Simulation summary

Compound  System  Theory  Remark  E(+2/0) − EV, with EV of amorphous HfO2 [eV]
C substituting for Hf near the a-HfO2/a-SiO2 interface  0.1 Å into the amorphous SiO2 from interface 2, at a site bonded to 7 O  HISS  one site in one model; includes a wider rearrangement of the stack; involves a charge at which the stack's own anions bond to each other; not converged with the cell's size; its depth differs with its charge; the same calculation in HSE06 missed its lab check  1.64